With r2SCAN, we obtain for the (001) surface of Ta2Ru (I4/mmm) (ending in half a plane of Ru over Ta) a surface energy of 2.63 J/m².
With r2SCAN+U+rVV10, we obtain for trigonal CdNi2Cl6 (P-31m) a layer electron affinity of 4.51 eV, a layer net moment of 4 μB per formula unit, a layer thickness between outermost nuclei of 2.74 Å, a layer strain when freed of 0.0 %, a layer spacing in the crystal of 5.82 Å and a shortest contact between layers of 3.56 Å.
With DD-RSH-CAM, we obtain for sodium on the arsenic site in cubic sodium thioarsenite (P213) a transition level above valence band (+2/0) of 1.73 eV, a transition level below conduction band (+2/0) of 2.61 eV, a transition level above valence band (0/-2) of 2.34 eV and a transition level below conduction band (0/-2) of 2.00 eV.
With r2SCAN+rVV10, we obtain for the (101) surface of BaMn2Bi2 (I4/mmm) (ending in Bi over Mn) an outer atoms move out from slab middle (Bi) of 0.09 Å.
Calculations on a complex of hydrogen in an interstitial position and a strontium substitutional on hafnium in orthorhombic hafnium oxide (Pca21) with HSE06 (remark: shallow levels aren't counted) yield a lowest stable charge of -3 e.
With r2SCAN+rVV10, we obtain for AgScP2Se6 (P-31c) a volume of 24.3 Å³ per atom.
With HSE06, we obtain for a nickel substitutional on magnesium in low clinoenstatite magnesium metasilicate (site 4e at 0.25 0.65 0.47) a transition level above valence band (+1/0) of 0.64 eV, a transition level below conduction band (+1/0) of 6.09 eV, a transition level above valence band (0/-1) of 6.32 eV and a transition level below conduction band (0/-1) of 0.41 eV.
With r2SCAN, we obtain for the (102) surface plane of tetragonal TmBi2O4Br (P4/mmm) (O termination above O and Bi) (remark: 4f levels left out) a tensile surface stress averaged over directions of 1.0 N/m.
With r2SCAN+rVV10, we obtain for the (40-1) surface of SbTe2Se6 (C2/m) (ending in Se over Te, Se, Se and Sb) a work function of 5.37 eV.
Calculations on the (111) surface plane of CsCl-type ScAg (half a layer of Ag termination above Sc) with r2SCAN yield a surface energy of 1.35 J/m².
With r2SCAN with HSE06 band edges, we obtain for a cadmium interstitial in rock-salt cadmium sulfide (in the growth that favours it most) (remark: further charges may be stable) a formation energy with Fermi level in mid gap of 0.52 eV.
With HSE06, we obtain for a complex of oxygen in an interstitial position and oxygen in an interstitial position in zinc-blende SiGe (F-43m) (an ordered alloy) a binding energy (positive if they attract) (Fermi level at the valence band's top) of 0.58 eV, a binding energy (positive if they attract) (Fermi level at mid-gap) of 0.58 eV, a binding energy (positive if they attract) (Fermi level at the conduction band's bottom) of 0.58 eV and a binding energy (positive if they attract) (between neutral defects) of 0.58 eV.